Simulation summary

At the r2SCAN+SOC level, a neutral N vacancy (site 2 of 5) in Hf3ZrTiN5 in R3m (40-atom cell) shows a density of states within about 0.4 eV of the Fermi energy of 0.336 states/eV per atom.